DFT (PBEsol) run on BiSbS3 (space group C2/m) finished: volume = 23.9 Å³ per atom